DFT results

PET-OMat-S (machine-learned potential) predicts that Fe substituting for Al (site 1 of 3) in In3Al3NP5 (P3m1) (1 in 9) has a substitution energy E<sub>sub</sub> of 2.21 eV.
DFT (LDA) gives Y<sub>2</sub>ZrAs<sub>3</sub> (110) (I4/mmm) (11.2 Å film) (remark: doubtful: it includes the strain energy of another functional's geometry) a surface formation energy of 0.81 J/m2.
SOGGA gives La<sub>2</sub>TiRh<sub>4</sub>Si<sub>3</sub> (C222) a N(E) within ~0.4 eV of E<sub>F</sub> of 0.695 states/eV per atom.
DFT-r2SCAN predicts that MgLaPd<sub>4</sub>In<sub>2</sub> (R-3m) has a computed electronic band gap of 0.00 eV.
vdW-DF predicts that Bi substituting for V in V2AlC MAX phase (P63/mmc) (1 in 16) has a N(E) within ~0.4 eV of E<sub>F</sub> of 0.614 states/eV per atom.
DFT-PBEsol gives Ni<sub>2</sub>Ge<sub>3</sub>O<sub>8</sub> (100) (C2/m) (4.7 Å film) a computed electronic band gap of 0.69 eV.
DFT (LDA) predicts that a Mo-on-Al substitution (MoAl) in D03-ordered Fe<sub>3</sub>Al (1 in 8) (remark: doubtful: it includes the strain energy of another functional's geometry) has a substitution energy E<sub>sub</sub> of 0.78 eV.
MACE-MPA-0 (machine-learned potential) predicts that a neutral interstitial H atom (H<sub>i</sub>) in ScGaO<sub>3</sub> (P6<sub>3</sub>/mmc) (30-atom cell, from the pure elements) has an E<sub>f</sub> of 0.00 eV.
DFT-HSE06 predicts that a P-on-As substitution (PAs) in Cu<sub>5</sub>SnAs (P4/mmm) (1 in 4) has a substitution energy E<sub>sub</sub> of -0.26 eV.
DFT-PBEsol gives a Co-on-Al substitution (CoAl) (site 1 of 3) in ScAl<sub>2</sub>N<sub>3</sub> (P-6m2) (1 in 12) a net spin magnetic moment per cell of 2 μB and a largest atomic spin magnetic moment of 1.457 μB.
DFT-PBEsol gives a neutral Se-on-S antisite defect (SeS) in ordered Cs<sub>2</sub>S<sub>0.5</sub>Se<sub>0.5</sub> (R-3m) (24-atom cell, from the pure elements) an E<sub>f</sub> of -0.05 eV.
DFT-r2SCAN gives CoAsO<sub>4</sub> (Imma) a unit-cell edge length a of 5.624 angstrom, a b of 5.632 angstrom and a cell parameter along the c axis of 7.887 angstrom.
DFT-HSE06 gives MgAg<sub>2</sub>GeO<sub>4</sub> (100) (I-4) (10.0 Å film) a valence band maximum below the vacuum level of 6.99 eV.
DFT-PBEsol predicts that YPd<sub>2</sub>Sn<sub>2</sub> (100) (P4/nmm) (4.4 Å film) has a vacuum work function of 4.01 eV.
PET-OMat-S (machine-learned potential) predicts that EuCdPb (P6<sub>3</sub>mc) has a mean atomic volume of 29.9 Å³/atom.
EAM (force field) predicts that TiAlCoCu2 (Cmcm) has an ω<sub>max</sub>(Γ) of the simulation cell of 302.8 cm-1.